Calculated properties

compound; symmetry; case; functional; remark; result; measured
rhombohedral Ba₆Ni₅O₁₅; R32, No. 155; temperature: 300; Boltzmann equation in r²SCAN+U; without scattering by spins; "κ_l,avg (300 K, phonon BTE, r2SCAN+U) 2.12 W/m-K; lattice thermal conductivity along the least conductive direction at 300 K (BTE, r2SCAN+U) 1.90 W/m-K; ratio of maximum to minimum directional lattice thermal conductivity at 300 K from the Boltzmann transport equation with r2SCAN+U 1.34"; -
orthorhombic KCuO₂; Pmmm, No. 47; temperature: 300; Boltzmann equation in r²SCAN+U; -; "κ_l,avg (300 K, phonon BTE, r2SCAN+U) 13.09 W/m-K; lattice thermal conductivity along the least conductive direction at 300 K (r2SCAN+U) 3.59 W/m-K; lattice thermal conductivity anisotropy κ_max/κ_min at 300 K (r2SCAN+U) 8.5; mean relative phonon linewidth at 300 K (r2SCAN+U) 2.2 %; off-diagonal share of the phonon thermal conductivity at 300 K in an r2SCAN+U BTE calculation 1.89 %"; -
trigonal AlTiCl₆; P-31m, No. 162; temperature: 300, grain: 20; Boltzmann equation in r²SCAN+U+rVV10; without scattering by spins; "κ_l,avg (300 K, phonon BTE, r2SCAN+U) 5.51 W/m-K; lattice thermal conductivity along the least conductive direction at 300 K (BTE, r2SCAN+U) 0.79 W/m-K; ratio of maximum to minimum directional lattice thermal conductivity at 300 K from the Boltzmann transport equation with r2SCAN+U 18.89; r²SCAN+rVV10+U κ_l,avg at T = 300 K and grain size d = 20 nm 2.8 W/m-K"; -
monoclinic V₂O₅; P2₁/m, No. 11; temperature: 300; Boltzmann equation in r²SCAN+U+rVV10; -; "κ_l,avg (300 K, phonon BTE, r2SCAN+U) 5.20 W/m-K; avg. phonon Γ/ω (r2SCAN+U+vdW, 300 K) 2.8 %; off-diagonal share of the phonon thermal conductivity at 300 K in an r2SCAN+U BTE calculation 11.00 %"; V2O5 (Pmmn): thermal conductivity 4.4 W/(m K) (298 K)
rhombohedral ScMo(BO₃)₂; R-3, No. 148; temperature: 300; Boltzmann equation in r²SCAN+U; without scattering by spins; "κ_l,avg (300 K, phonon BTE, r2SCAN+U) 23.18 W/m-K; lattice thermal conductivity along the least conductive direction at 300 K (r2SCAN+U) 19.5 W/m-K; ratio of maximum to minimum directional lattice thermal conductivity at 300 K from the Boltzmann transport equation with r2SCAN+U 1.28"; -
LiMoOF4; P4/n; temperature: 300; Boltzmann equation in r²SCAN+U+rVV10; without scattering by spins; "κ_l,avg (300 K, phonon BTE, r2SCAN+U) 2.56 W/m-K; lattice thermal conductivity along the least conductive direction at 300 K (dispersion-corrected r2SCAN+U) 1.85 W/m-K; ratio of maximum to minimum directional lattice thermal conductivity at 300 K from the Boltzmann transport equation with r2SCAN+U 2.16"; -
monoclinic Ca₂CuNi₂V₃O₁₂; P2₁/c, No. 14; temperature: 300; Boltzmann equation in r²SCAN+U; without scattering by spins; "κ_l,avg (300 K, phonon BTE, r2SCAN+U) 1.87 W/m-K; lattice thermal conductivity along the least conductive direction at 300 K (BTE, r2SCAN+U) 1.69 W/m-K; ratio of maximum to minimum directional lattice thermal conductivity at 300 K from the Boltzmann transport equation with r2SCAN+U 1.22"; -
triclinic Pt₃TiO₈; P-1, No. 2; temperature: 300, grain: 50; Boltzmann equation in r²SCAN+U; -; "κ_l,avg (300 K, phonon BTE, r2SCAN+U) 28.25 W/m-K; lattice thermal conductivity along the least conductive direction at 300 K (BTE, r2SCAN+U) 13.11 W/m-K; ratio of maximum to minimum directional lattice thermal conductivity at 300 K from the Boltzmann transport equation with r2SCAN+U 3.60; average frequency-normalised phonon broadening at 300 K from r2SCAN+U Boltzmann transport calculations 0.63 %; off-diagonal share of the phonon thermal conductivity at 300 K in an r2SCAN+U BTE calculation 0.70 %; κ_l,avg at T = 300 K and grain size d = 50 nm from r²SCAN+U 7.8 W/m-K"; -
monoclinic TlV₃O₈; P2₁/m, No. 11; temperature: 300; Boltzmann equation in r²SCAN+U; -; "κ_l,avg (300 K, phonon BTE, r2SCAN+U) 1.10 W/m-K; lattice thermal conductivity along the least conductive direction at 300 K (BTE, r2SCAN+U) 0.47 W/m-K; ratio of maximum to minimum directional lattice thermal conductivity at 300 K from the Boltzmann transport equation with r2SCAN+U 3.07; mean relative phonon linewidth at 300 K (r2SCAN+U) 3.5 %; fraction of the lattice thermal conductivity from wave-like tunneling at 300 K in r2SCAN with a Hubbard U correction 30 %"; -
rhombohedral MnSc₂GeO₆; R3, No. 146; temperature: 300; Boltzmann equation in r²SCAN+U; without scattering by spins; "κ_l,avg (300 K, phonon BTE, r2SCAN+U) 8.60 W/m-K; lattice thermal conductivity along the least conductive direction at 300 K (r2SCAN+U) 7.50 W/m-K; ratio of maximum to minimum directional lattice thermal conductivity at 300 K from the Boltzmann transport equation with r2SCAN+U 1.23"; -
orthorhombic Fe₂Cr₂As₂O₉; Pbam, No. 55; temperature: 300; Boltzmann equation in r²SCAN+U; without scattering by spins; "κ_l,avg (300 K, phonon BTE, r2SCAN+U) 10.05 W/m-K; lattice thermal conductivity along the least conductive direction at 300 K (r2SCAN+U) 7.08 W/m-K; lattice thermal conductivity anisotropy κ_max/κ_min at 300 K (r2SCAN+U) 1.7"; -
delafossite CuAlO₂; R-3m, No. 166; temperature: 300, grain: 20; Boltzmann equation in r²SCAN+U; -; "κ_l,avg (300 K, phonon BTE, r2SCAN+U) 60.27 W/m-K; lattice thermal conductivity along the least conductive direction at 300 K (BTE, r2SCAN+U) 55.57 W/m-K; ratio of maximum to minimum directional lattice thermal conductivity at 300 K from the Boltzmann transport equation with r2SCAN+U 1.25; average frequency-normalised phonon broadening at 300 K from r2SCAN+U Boltzmann transport calculations 1.92 %; off-diagonal share of the phonon thermal conductivity at 300 K in an r2SCAN+U BTE calculation 0.28 %; κ_l,avg at T = 300 K and grain size d = 20 nm from r²SCAN+U 16.6 W/m-K"; thermal conductivity 3.5 W/(m K) (delafossite, 298 K, bulk material)
K2Mn4FeAlO12; C2/m; temperature: 300; Boltzmann equation in r²SCAN+U; without scattering by spins; "κ_l,avg (300 K, phonon BTE, r2SCAN+U) 11.44 W/m-K; lattice thermal conductivity along the least conductive direction at 300 K (r2SCAN+U) 1.57 W/m-K; lattice thermal conductivity anisotropy κ_max/κ_min at 300 K (r2SCAN+U) 11.0"; -
monoclinic NaCuO₂; C2/m, No. 12; temperature: 300; Boltzmann equation in r²SCAN+U; -; "κ_l,avg (300 K, phonon BTE, r2SCAN+U) 18.52 W/m-K; lattice thermal conductivity along the least conductive direction at 300 K (r2SCAN+U) 5.90 W/m-K; lattice thermal conductivity anisotropy κ_max/κ_min at 300 K (r2SCAN+U) 6.8; mean relative phonon linewidth at 300 K (r2SCAN+U) 1.8 %; off-diagonal share of the phonon thermal conductivity at 300 K in an r2SCAN+U BTE calculation 1.15 %"; -
tetragonal NiTa₂O₆; P4₂/mnm, No. 136; -; Boltzmann equation in r²SCAN+U; without scattering by spins; "κ_l,avg (300 K, phonon BTE, r2SCAN+U) 6.73 W/m-K; κ_l,avg at T = 300 K and grain size d = 20 nm from r²SCAN+U 3.4 W/m-K"; -
trigonal CuBe₂AlO₄; P-3m1, No. 164; temperature: 300, grain: 20; Boltzmann equation in r²SCAN+U; -; "κ_l,avg (300 K, phonon BTE, r2SCAN+U) 85.42 W/m-K; lattice thermal conductivity along the least conductive direction at 300 K (BTE, r2SCAN+U) 54.82 W/m-K; ratio of maximum to minimum directional lattice thermal conductivity at 300 K from the Boltzmann transport equation with r2SCAN+U 1.84; average frequency-normalised phonon broadening at 300 K from r2SCAN+U Boltzmann transport calculations 0.82 %; off-diagonal share of the phonon thermal conductivity at 300 K in an r2SCAN+U BTE calculation 0.36 %; κ_l,avg at T = 300 K and grain size d = 20 nm from r²SCAN+U 22.5 W/m-K"; -